{"compound": "initially bare Cu(111), then modified (added O: 6.1 per nm²)", "system": "recoil ejection of Cu from the surface, kick along the outward normal to the Cu atom, which has 9 Cu-Cu and 1 Cu-O bonds to the surface and lies 1.13 Å below the highest atom, 0.66 nm² cell at 0 K", "method": "DFT (r2SCAN)", "mean copper-copper bond length to the surface before the kick [angstrom]": 2.53, "copper–oxygen bond length to the surface before the kick [angstrom]": 1.87, "net Bader charge of the kicked copper atom prior to recoil [e]": 0.29, "pre-recoil average Bader net charge of the copper atoms bonded to it [e]": 0.20, "pre-recoil average Bader net charge of the oxygen atoms bonded to it [e]": -0.93}